crystal, space group, functional, remark, formation enthalpy [eV/atom]
BaBiBS4, C2/m, LAK, doubtful: it includes the strain energy of another functional's geometry, -1.15
ReRa2AgO6, #225, GGA-PBEsol, -, -1.99
CoPtSi2, P21, LAK, doubtful: it includes the strain energy of another functional's geometry, -0.19
ordered W0.5Mo0.5Te2, #38, TM, doubtful: it includes the strain energy of another functional's geometry, -0.23
GaPd2Mg, #225, HSE06 hybrid DFT, -, -0.87
RuIr3O8, #71, TM, doubtful: it includes the strain energy of another functional's geometry, -0.88
NiPt2Fe, #123, GGA-PBEsol, -, -0.16
Sn4TaS6Se4, #156, r²SCAN+D3(BJ), -, -0.62
Fe6MoTi5, #71, SevenNet-l3i5 (machine-learned potential), -, -0.38
NiCo2TiSi4, #6, GGA-PBEsol, -, -0.48
PdPt2LaCa2Ge3, #38, optPBE-vdW, -, -0.86
CsPo, #194, r2SCAN meta-GGA, -, -0.92
Ga6CoBa, #123, r2SCAN meta-GGA, -, -0.32
NbCu, #221, PET-OMat-S (machine-learned potential), -, 0.20
Ti4MoCu3, P4/mmm, GGA-PBEsol, -, -0.08
Au2HfSSe2, C2/m, DFT-LDA, doubtful: it includes the strain energy of another functional's geometry, -0.53